free-standing (001) slab of tetragonal (P42/nmc) HfO2 with 12 cation layers, indices based on a 3.6 × 3.6 × 5.2 Å unit cell, bare surfaces | r2SCAN+rVV10 (remark: not checked against measurements) | average bond length of 2-fold coordinated surface O 2.01 Å | mean net Bader charge of surface O coordinated to 2 metal atoms -1.26 e | average bond length of 3-fold coordinated surface O 2.11 Å | mean net Bader charge of surface O coordinated to 3 metal atoms -1.32 e
reaction Si3H8* → SiH3SiH2* + SiH3* on Si-terminated tetragonal MoSi2(112) precovered with 12.1 O per nm², periodic surface cell of 1.24 square nanometres | optB88-vdW//rev-vdW-DF2 (remark: the same calculation in rev-vdW-DF2 missed its lab check on clean surfaces' barriers; the layer has a lower arrangement that the search missed; the surface itself rearranges; may include a further rebuilding of the surface; a lower path, on which other bonds change too, may exist; only an estimate, as no saddle converged; it binds differently on the clean surface) | transition-state energy relative to that on the clean surface, both referenced to the gas phase 0.33 eV
adsorbed CH4 on Al-terminated Al3Ti(110) | rev-vdW-DF2 | intramolecular C–H bond length of the adsorbed species 1.10 Å
clean Ru(0001), C atom (in C8H20N2Si; bonded to 3 H and C; C-C 1.52 Å; one of 3 alike) of reacted SiH2(NHtBu)2 (split into C8H21N2Si (on Ru) and H (on Ru)), coverage = 0.63/nm2 | r2SCAN ΔSCF on r2SCAN+rVV10 geometries (remark: its lab check passed, but had no case like this; other products may be lower) | C 1s binding energy (referenced to the Fermi level, calibrated to one measured line) 284.44 eV